Computed values

cubic AlLaO3
functional: RPA@r²SCAN
E_f: -3.63 eV/atom
measured: La2Al2O6 (R-3c): formation enthalpy = -3588 kJ/mol (298 K)

MoWGe2Si2 [#8]
functional: WC
remark: doubtful: it includes the strain energy of another functional's geometry
E_f: -0.26 eV/atom

WPtRu [P4/nmm]
functional: PBEsol
E_f: -0.08 eV/atom

Ga2CdTi [#123]
functional: PET-OMat-S (machine-learned potential)
E_f: -0.22 eV/atom